Computed values

Compound, Symmetry, System, Functional, Remark, Result
BaTa2O6, P4/mmm, (100) surface, band alignment in G0W0 (on r2SCAN's bands), -, ionisation energy by G0W0 6.89 eV; electron affinity by G0W0 at the most stable face 2.95 eV
zirconium niobium nitride (ZrNbN2), "R-3m, No. 166", (10-14) facet, DFT (PBE), -, surface energy 1.21 J/m²
Tb-Th-Ni compound Tb2ThNi2, "C2/m, No. 12", -, r2SCAN meta-GGA, 4f moments left out, largest atomic moment 0.11 μB; magnetisation 0.06 T; size of the spin polarisation at Fermi level 20 %
"Ge with 35% Si, doped with 10^19.5 cm⁻³ Al, grown at 900 °C", -, -, VASP (PBEsol), "in holes, at the solubility limit", log10 of the doping limit per cm³ 20.54